First-principles data

* ZnInGaO4 (IGZO) (R3m), strontium replacing indium, ordered structure, charge state -1, phonon-carrier scattering neglected, defect concentration 1×10²⁰ cm⁻³, directionally averaged: HSE06 (partly with r²SCAN force constants) + T-matrix and Boltzmann transport (remark: the same calculation in r2SCAN missed its lab check on dopants that give free carriers; the defect's scattering is probably a little low; the real, disordered material conducts heat much less well; probably a little high, from the phonon mesh) κL reduction at 300 K 6.4 %, excess thermal resistivity at 300 K 2.8 m K/kW
* β-gallium sesquioxide (C2/m), bromine replacing oxygen, O site (CN = 3, two octahedral Ga neighbors), defect charge +1, defect density 1e20 cm^-3, carrier scattering of phonons excluded, mean over crystal directions: PBEsol (partly with r²SCAN force constants) + T-matrix and Boltzmann transport (remark: the same calculation in r2SCAN missed its lab check on dopants that give free carriers; the defect's scattering is probably a little low; probably a little high, from the phonon mesh) κL reduction at 300 K 19 %, excess thermal resistivity at 300 K 13 m K/kW
* zinc-blende BP (F-43m), Mo on B's site, neutral, 1 unpaired electron, 1e20 defects/cm³: HSE06 (partly with r²SCAN force constants) + T-matrix and Boltzmann transport (remark: the same calculation in r2SCAN missed its lab check; leaves out scattering by the defect's spin or reorientation; rough, as its electronic state depends on the k-points; the force constants are rough) κL reduction at 300 K 74 %, excess thermal resistivity at 300 K 5.3 m K/kW
* alpha-beryllium monoxide, arsenic replacing oxygen, neutral defect, S = 1/2, concentration 1 × 10²⁰ cm⁻³, directionally averaged: r²SCAN + T-matrix and Boltzmann transport (remark: this method missed its lab check; leaves out scattering by the defect's spin or reorientation) κL reduction at 300 K 68 %, excess thermal resistivity at 300 K 6.0 m K/kW